Calculated properties

Compound, Symmetry, Method, Remark, m_e* [m0]
Cs2Au2Br3Cl3, "Fmm2, No. 42", DFT (PBE), -, 0.31
Hf3SSe5, "Cm, No. 8", r2SCAN+D3(BJ)-ATM, doubtful, 0.47